Simulation summary

r²SCAN+rVV10 run on FeNb₈(010) surface in Fmmm, 9.7 Å film finished: near-Fermi-level density of states (DOS, window half-width ≈ 0.2 eV) = 0.953 states/eV per atom
r²SCAN+D3(BJ) run on PdV₂ in P4/nmm finished: near-Fermi-level density of states (DOS, window half-width ≈ 0.2 eV) = 0.871 states/eV per atom
DFT-LDA run on In₈Sr(100) surface in I4/mmm, 19.6 Å film (remark: doubtful: the cells may differ in a second way, such as a distortion that only some of them made, so their differences needn't come from the stated change) finished: near-Fermi-level density of states (DOS, window half-width ≈ 0.2 eV) = 0.498 states/eV per atom
HSE run on La₆RhSn₂(101̄0) surface in P6̄2m, 7.3 Å film finished: near-Fermi-level density of states (DOS, window half-width ≈ 0.2 eV) = 0.824 states/eV per atom
GGA-PBEsol run on Cu₂Hf in I4/mmm finished: near-Fermi-level density of states (DOS, window half-width ≈ 0.2 eV) = 0.486 states/eV per atom, average electron speed at the Fermi level = 2.857 10⁵ m/s
HSE run on Au₄Fe(101) surface in I4/mmm, 8.4 Å film finished: near-Fermi-level density of states (DOS, window half-width ≈ 0.2 eV) = 0.275 states/eV per atom, spin polarization P close to the Fermi level = -9.53 %, largest atomic spin magnetic moment = 3.477 Bohr magnetons
GGA-PBEsol run on Bi₂SnZr₆(101̄0) surface in P6̄2m, 13.3 Å film finished: near-Fermi-level density of states (DOS, window half-width ≈ 0.2 eV) = 0.954 states/eV per atom
GGA-PBEsol run on Ni₃V in Pmmn finished: near-Fermi-level density of states (DOS, window half-width ≈ 0.2 eV) = 0.833 states/eV per atom
r²SCAN run on AlHf₄P(100) surface in I422, 16.3 Å film finished: near-Fermi-level density of states (DOS, window half-width ≈ 0.2 eV) = 0.465 states/eV per atom
N12 run on GaRu₂Sc₃ in P4/mmm finished: near-Fermi-level density of states (DOS, window half-width ≈ 0.2 eV) = 0.519 states/eV per atom
HSE run on HfTi3Cu2 in P4mm finished: near-Fermi-level density of states (DOS, window half-width ≈ 0.2 eV) = 0.363 states/eV per atom
HSE run on ThCd2 in P6/mmm, (11-20) surface, 10.0 Å film (remark: doubtful) finished: near-Fermi-level density of states (DOS, window half-width ≈ 0.2 eV) = 0.701 states/eV per atom